DFT results

[DFT-r2SCAN] monoclinic ZrO2 in P21/c, rhodium substituting for zirconium, net spin 0 μB at charge -1 and 1 μB at charge -2 (remark: one charge is never the lowest (negative U); the carrier changes its orbital on the way; from an extrapolated curve; such barriers missed their lab check, and real ones can be far lower): classical electron trapping barrier from configuration-coordinate potential energy curves, defect charge -1 before capture = 0.02 eV
[r2SCAN+rVV10 in VASP] HBr adsorbed on silicon (100)-(2×1) terminated with one H per dimer atom, coverage 0.85 per nm², intact (remark: not checked against measurements): E_slab+ads − E_slab − E_ads,free = -0.17 eV
[rev-vdW-DF2] the reaction Mo((CH3)3CN)2(N(CH3)2)2* → Mo((CH3)3CN)2(N(CH3)2)* + N(CH3)2* on Si-terminated Mo3Si(110) (remark: this method puts whole depositions too far uphill): reaction energy at infinite separation of the adsorbed species = -0.76 eV
[HSE06 ΔSCF on r2SCAN+rVV10 geometries] low-cristobalite SiO2 (101) facet terminated by single silanols at 4.9/nm², surface O atom (bonded to Si, and to In of the adsorbate; 0.3 Å below the adsorbate-free surface's top heavy atom) beside the adsorbed product of the step O-InMe2* + O3 → O-InMe(OOOMe)* (earlier: InMe3 binds at O-H and loses Me as CH4), coverage 0.61 per nm² (remark: its lab check passed, but had no case like this; the product may have lower forms): O 1s core-level binding energy (CLBE, from the surface's pre-adsorption vacuum level, aligned to one measured peak) = 536.24 eV, O 1s binding energy shift relative to the substrate peak = -1.71 eV